DFT results

When kermesite (antimony oxysulfide) is calculated with r2SCAN+rVV10, the Sb a-axis RMS displacement at 298 K is 0.121 Å, the rms displacement of Sb along the b axis at 298 K is 0.104 Å, the root-mean-square displacement of antimony along the c axis at 298 K is 0.118 Å, the O a-axis RMS displacement at 298 K is 0.157 Å, the rms displacement of O along the b axis at 298 K is 0.081 Å and the root-mean-square displacement of oxygen along the c axis at 298 K is 0.114 Å.